[DFT-HSE06] chalcopyrite copper indium ditelluride, Rh-on-In substitution, 1-in-8 replacement: calculated HOMO-LUMO gap = 0.000 eV
[GAM] rhombohedral GeAs2Te4 (R-3m), vanadium-on-Te substitution (3-fold site), 1-in-16 replacement (remark: doubtful: the moment doesn't fit the electron count, so bands are partly filled on this k-mesh): calculated HOMO-LUMO gap = 0.000 eV
[HSE12s] rhombohedral InAl3P2Sb2 (R3m), Sn-on-Sb substitution (next to 4 Al), 1-in-8 replacement: calculated HOMO-LUMO gap = 0.000 eV
[OFR2] monoclinic Ag2HgSnS3Te (Cm): calculated HOMO-LUMO gap = 0.000 eV
[DD-r2SCANH] triclinic nickel vanadium fluoride (NiV2F12) (P-1), neutral vanadium vacancy, 45-atom supercell: calculated HOMO-LUMO gap = 2.373 eV, highest spin magnetic moment among all atomic sites = 1.988 Bohr magnetons
[DFT-HSE06] orthorhombic ordered HgS0.125Te0.875 (Fmm2): calculated HOMO-LUMO gap = 0.140 eV
[DD-RSH-CAM] Lu2TaNbO8 (P2), neutral Lu vacancy (site 2 of 2), 24-atom cell: calculated HOMO-LUMO gap = 3.198 eV, cell spin magnetic moment = 3 Bohr magnetons, highest spin magnetic moment among all atomic sites = 0.696 Bohr magnetons
[rev-vdW-DF2] trigonal Sn2Pt2S5Se3 (P3m1), neutral S vacancy (site 1 of 5), 36-atom supercell: calculated HOMO-LUMO gap = 0.171 eV